DFT results

## gaseous ZnMe(GeH3), name: (germyl)(methyl)zinc
B2GP-PLYP-D3(BJ)//ωB97X-D3(BJ) results
remark: not checked against measurements
vertical ionization energy: 9.04 eV
adiabatic ionization energy: 8.49 eV
adiabatic electron affinity: -0.03 eV
anion vertical detachment energy: 0.72 eV

## gaseous AlMe(OMe), name: methoxo(methyl)aluminium
B2GP-PLYP-D3(BJ)//ωB97X-D3(BJ) results
remark: not checked against measurements
vertical ionization energy: 7.24 eV
adiabatic ionization energy: 6.32 eV
vertical electron affinity: 0.69 eV
adiabatic electron affinity: 1.00 eV
anion vertical detachment energy: 1.25 eV